Q: What does DFT-LDA give for Li_i× in cubic antiperovskite Na3OCl (35-atom host supercell)?
A: The theoretical largest spacing between adjacent energy levels near the Fermi level is 2.057 eV and the theoretical gap between the highest occupied and lowest unoccupied levels is 0.000 eV.

Q: What does DFT (PBEsol) give for Mo3Al3Si2Ge (C2)?
A: The mean atomic volume is 14.3 Å3/atom.

Q: What does DFT (r2SCAN) give for Na2HgSI (P4/mmm, #123)?
A: The mean atomic volume is 30.4 Å3/atom.

Task: estimate the hybrid DFT (HSE06) result for LT-TiPtGe(110) surface (thickness t = 4.2 Å) (remark: doubtful: the step to a band edge, which was taken from another method's bands, may not hold here).
Answer: electron affinity 3.77 eV

Q: What does MS2 give for TeSe(100) surface (C2, #5) (thickness t = 16.7 Å)?
A: The electron affinity is 4.93 eV.

Q: What does r²SCAN+D3(BJ)-ATM give for V_N× (site 8 of 8) in InGa6AlN8 (Pm, #6) (supercell size: 32 atoms, reference: pure elements) (remark: doubtful: it includes the strain energy of another functional's geometry)?
A: The formation energy E_f is 4.61 eV.

Q: What does SevenNet-0 (machine-learned potential) give for a 2D sheet of Hf2ZrSnSe8?
A: The E_mix (reference: HfZrSe4 and HfSnSe4 sheets of the same type) is -2.387 meV/atom.

Task: estimate the RPBE result for NbZrCN (P3m1, #156).
Answer: electronic density of states near the Fermi level (within about 0.4 eV) 0.233 states/eV per atom

Task: estimate the DFT (PBE) result for CoAgCuIn (P3m1, #156).
Answer: total magnetic moment per atom 0.38 Bohr magnetons per atom

Q: What does DFT (PBE) give for corundum-type In2O3(0001) surface (thickness t = 9.8 Å)?
A: The ionization potential is 6.42 eV.
As measured, In2O3 (Ia-3) has an ionisation energy of 8.15 eV.

Task: estimate the rSCAN result for MnGe(001) surface (P2_13, #198) (thickness t = 9.4 Å).
Answer: electronic density of states near the Fermi level (within about 0.2 eV) 0.505 states/eV per atom, spin polarization near EF -32.17 % and maximum atom-resolved spin moment 3.309 Bohr magnetons

Q: What does rev-vdW-DF2 give for Sb substituting for Sn (site 3 of 3) in CuSn3O4 (P4mm) (1 in 12)?
A: The unit-cell edge length a is 3.870 angstrom, the average distance from the dopant site to its 4 nearest neighbors is 2.117 angstrom and the volume change per atom is 0.111 %.

Q: What does PBE+D3(BJ) give for InTe (P6_3/mmc, #194)?
A: The unit-cell edge length a is 4.313 angstrom and the cell parameter along the c axis is 17.72 angstrom.

Q: What does DFT (PBEsol) give for the (11-20) surface of Si2GeSn (R3m) (4.1 Å film, hydrogen-capped)?
A: The centre-to-centre vertical distance between the film's highest and lowest atoms other than hydrogen is 2.171 angstrom and the smallest separation between two non-hydrogen atoms is 2.349 angstrom.

Task: estimate the r²SCAN+D3(BJ) result for V_Se× (site 1 of 4) in WMoS2Se2 (P3m1, #156) (36-atom host supercell).
Answer: average outward displacement of the defect's nearest neighbors -0.028 angstrom and largest displacement magnitude among host-lattice atoms 0.050 angstrom

Task: estimate the DFT-LDA result for monoclinic GaAlO3(100) surface (C2/m, #12) (thickness t = 5.9 Å).
Answer: ionization potential 7.60 eV